Computed values

compound & symmetry & theory & remark & result \\
\hline
Cd$_4$ZnS$_5$ & R3m & r2SCAN & no self-trapped carrier was found & self-trapped hole (STH) binding energy 0.00 eV \\
CuAlTe2 & I-42d & r2SCAN+rVV10 & no self-trapped carrier was found & self-trapped hole (STH) binding energy 0.00 eV \\
K2Ti3O7 & P21/m & r2SCAN & - & self-trapped hole (STH) binding energy 0.82 eV; separation between the STH level and the top of the valence band 2.09 eV; depth of the small hole polaron state localised on oxygen 2.09 eV \\
Cd2Si2Sb3P & C2 & r2SCAN & no self-trapped carrier was found & self-trapped hole (STH) binding energy 0.00 eV \\
In2TeS2 & Cc & r2SCAN+rVV10 & - & self-trapped hole (STH) binding energy 0.217 eV; separation between the STH level and the top of the valence band 0.88 eV \\
CaMgF$_4$ & P2$_1$/c & r2SCAN & - & self-trapped hole (STH) binding energy 2.067 eV; separation between the STH level and the top of the valence band 5.09 eV \\
SrGa$_2$Br$_6$ & P4$_2$/m & r2SCAN & - & self-trapped hole (STH) binding energy 0.81 eV; separation between the STH level and the top of the valence band 1.92 eV \\
Cu$_2$MgSnTe$_4$ & I-42m & r2SCAN+rVV10 & no self-trapped carrier was found & self-trapped hole (STH) binding energy 0.00 eV \\
boron thiophosphate & I222 & r2SCAN+rVV10 & no self-trapped carrier was found & self-trapped hole (STH) binding energy 0.00 eV \\
wurtzite-stannite copper cadmium germanium sulfide & - & r2SCAN & no self-trapped carrier was found & self-trapped hole (STH) binding energy 0.00 eV \\
CuSCN & P63mc & r2SCAN & no self-trapped carrier was found & self-trapped hole (STH) binding energy 0.00 eV \\
Zr$_2$ON$_2$ & C2/m & r2SCAN & no self-trapped carrier was found & self-trapped hole (STH) binding energy 0.00 eV \\
YSbSe$_3$ & Pnma & r2SCAN & no self-trapped carrier was found & self-trapped hole (STH) binding energy 0.00 eV \\
cubic double perovskite barium magnesium tungstate & - & r2SCAN+rVV10 & - & self-trapped hole (STH) binding energy 0.433 eV; separation between the STH level and the top of the valence band 1.55 eV \\
CuBe$_2$GaTe$_4$ & I-42m & r2SCAN+rVV10 & no self-trapped carrier was found & self-trapped hole (STH) binding energy 0.00 eV \\
CdIn$_4$Sb$_4$Se & Cm & r2SCAN+rVV10 & no self-trapped carrier was found & self-trapped hole (STH) binding energy 0.00 eV \\
zirconium orthosilicate & I4$_1$/amd & r2SCAN & - & self-trapped hole (STH) binding energy 0.32 eV; separation between the STH level and the top of the valence band 1.27 eV \\
Ga$_2$SeS$_5$ & P1 & r2SCAN+rVV10 & no self-trapped carrier was found & self-trapped hole (STH) binding energy 0.00 eV \\
Al$_4$GeC$_4$ & P6$_3$mc & r2SCAN & no self-trapped carrier was found & self-trapped hole (STH) binding energy 0.00 eV \\
ScB$_3$O$_6$ & Ibam & r2SCAN & - & self-trapped hole (STH) binding energy 0.487 eV; separation between the STH level and the top of the valence band 2.29 eV \\
C$_8$O$_4$Se$_2$ & Pnnm & r2SCAN+rVV10 & no self-trapped carrier was found & self-trapped hole (STH) binding energy 0.00 eV \\
AgAsS$_2$ & R-3 & r2SCAN & no self-trapped carrier was found & self-trapped hole (STH) binding energy 0.00 eV \\
BaSiN2 & Cmce & r2SCAN & no self-trapped carrier was found & self-trapped hole (STH) binding energy 0.00 eV \\
Ag$_2$AlBSe$_4$ & I-4 & r2SCAN & no self-trapped carrier was found & self-trapped hole (STH) binding energy 0.00 eV \\
Li$_{10}$Mg$_4$O$_9$ & P4$_2$/nmc & r2SCAN & - & self-trapped hole (STH) binding energy 0.711 eV; separation between the STH level and the top of the valence band 1.91 eV \\
thiourea (CH4N2S) & Pnma & r2SCAN+rVV10 & no self-trapped carrier was found & self-trapped hole (STH) binding energy 0.00 eV \\
Mg3ZnS4 & P-43m & r2SCAN & no self-trapped carrier was found & self-trapped hole (STH) binding energy 0.00 eV \\
cubic perovskite BZO & - & r2SCAN & - & self-trapped hole (STH) binding energy 0.35 eV; separation between the STH level and the top of the valence band 1.34 eV; depth of the small hole polaron state localised on oxygen 1.34 eV \\
scheelite-type strontium molybdate & I4$_1$/a & r2SCAN & - & self-trapped hole (STH) binding energy 0.53 eV; separation between the STH level and the top of the valence band 1.79 eV \\
CsLuCdTe$_3$ & Cmcm & r2SCAN & no self-trapped carrier was found & self-trapped hole (STH) binding energy 0.00 eV \\
aluminum nitride & - & r2SCAN & no self-trapped carrier was found & self-trapped hole (STH) binding energy 0.00 eV \\
AgBSe$_2$ & I-42d & r2SCAN & no self-trapped carrier was found & self-trapped hole (STH) binding energy 0.00 eV \\